Relaxed structures from a DFT study of the reaction N2H4* → NH2NH* + H* on Ir(211) precovered with 9.1 NH per nm²

They can include metastable forms and reference structures, such as a clean host or a free molecule. Learned potentials proposed many of the starting structures, and made any amorphous part.

A slab (H10Ir72N10), relaxed in rev-vdW-DF2 with the first 36 atoms held:
92
Lattice="10.5678 0 0 -2.1136 10.3543 0 0 0 25" pbc="T T F"
Ir 9.511 0.863 6
Ir 7.397 2.589 6
Ir 5.284 4.314 6
Ir 3.17 6.04 6
Ir 1.057 7.766 6
Ir -1.057 9.492 6
Ir 3.523 0 6.788
Ir 1.409 1.726 6.788
Ir -0.705 3.451 6.788
Ir 7.75 5.177 6.788
Ir 5.636 6.903 6.788
Ir 3.523 8.629 6.788
Ir 5.988 0.863 7.575
Ir 3.875 2.589 7.575
Ir 1.761 4.314 7.575
Ir -0.352 6.04 7.575
Ir 8.102 7.766 7.575
Ir 5.988 9.492 7.575
Ir 0 0 8.363
Ir 8.454 1.726 8.363
Ir 6.341 3.451 8.363
Ir 4.227 5.177 8.363
Ir 2.114 6.903 8.363
Ir 0 8.629 8.363
Ir 2.466 0.863 9.151
Ir 0.352 2.589 9.151
Ir 8.806 4.314 9.151
Ir 6.693 6.04 9.151
Ir 4.579 7.766 9.151
Ir 2.466 9.492 9.151
Ir 7.045 0 9.938
Ir 4.932 1.726 9.938
Ir 2.818 3.451 9.938
Ir 0.705 5.177 9.938
Ir -1.409 6.903 9.938
Ir 7.045 8.629 9.938
Ir 9.499 0.856 10.707
Ir 7.389 2.584 10.716
Ir 5.272 4.3 10.708
Ir 3.167 6.031 10.716
Ir 1.052 7.752 10.708
Ir -1.065 9.482 10.681
Ir 9.862 3.441 11.45
Ir 3.513 8.625 11.45
Ir 1.396 1.709 11.464
Ir 7.751 5.171 11.473
Ir 5.63 6.903 11.473
Ir 1.395 10.338 11.464
Ir 5.986 0.865 12.285
Ir 3.883 2.599 12.306
Ir 1.764 4.313 12.285
Ir -0.362 6.025 12.316
Ir 8.086 7.746 12.301
Ir 5.975 9.479 12.316
Ir 8.444 1.655 13.119
Ir 2.046 6.878 13.119
Ir -0.032 8.655 13.064
Ir -2.081 10.329 13.064
Ir 6.302 3.398 13.151
Ir 4.183 5.129 13.151
Ir 2.437 0.828 13.767
Ir 0.407 2.555 13.774
Ir 2.421 9.538 13.775
Ir 8.843 4.29 13.944
Ir 6.744 6.103 13.91
Ir 4.547 7.798 13.946
Ir 7.033 0.031 14.708
Ir 4.923 1.654 14.716
Ir 2.749 3.429 14.716
Ir 0.737 5.17 14.708
Ir -1.329 7.052 14.717
Ir 7.176 8.739 14.717
N 9.268 2.486 14.772
N 7.043 4.323 14.782
N 4.941 6.04 14.782
N 2.694 7.852 14.773
H 9.078 2.069 15.695
H 6.755 4.058 15.732
H 4.738 5.705 15.732
H 2.322 7.582 15.695
N 4.242 3.039 15.936
N 0.172 6.619 15.921
N 6.452 10.123 15.923
N 5.867 0.686 16.151
N 1.61 4.156 16.152
N 8.205 7.893 16.168
H 8.714 8.515 16.818
H 6.274 1.21 16.943
H 4.04 2.791 16.916
H 2.042 4.66 16.944
H -0.06 6.392 16.9
H 6.271 9.848 16.9
